First-principles data

compound  case  functional  Sc-N distance (bond that the reaction breaks) [Å]  Sc-N Mayer bond order (bond that the reaction breaks)  H-Br distance (bond that the reaction breaks) [Å]  H-Br Mayer bond order (bond that the reaction breaks)  Sc-Br distance (bond that the reaction forms) [Å]  Sc-Br Mayer bond order (bond that the reaction forms)
the product complex of the gas-phase protolysis Sc(N(CH3)2)3 + HBr → Sc(N(CH3)2)2Br + HN(CH3)2  singlet  ωB97X-D3(BJ)  2.28  0.38  3.47  0.00  2.54  0.88